r²SCAN ΔSCF on r²SCAN+rVV10 geometries gives a surface Ga atom (bonded to 5 O, and to O of the adsorbate; 1.6 Å below the adsorbate-free surface's top heavy atom) beside intact adsorbed acetic acid on bare β-Ga2O3(010) (coverage 0.73 per nm²) (remark: its lab check passed, but had no case like this; the surface is metastable, as it has a lower form; its calibration, in a metal, may not carry over; at best metastable, as a reacted form is lower; a bond of the surface opens) a Ga 2p3/2 BE (vs. E_vac of the adsorbate-free surface, one-point calibration to experiment) of 1123.15 eV.